DFT results

SnSi3O8 [C2/m] was studied in DFT-PBE, where its static dielectric constant κ equals 15.4.

Within DFT-PBE, ZnBeSe2 [P3m1] is found to have a static dielectric constant κ of 9.1.

Within r2SCAN+D4, GaP [R-3m] (-1% biaxial strain in the (11-20) plane) is found to have a static dielectric constant κ of 11.9. In the lab, unstrained GaP (zincblende, F-43m) shows a static permittivity of 11.1 (300 K).

AlGaP2 [Cm] was studied in DFT-PBEsol, where its static dielectric constant κ equals 11.6.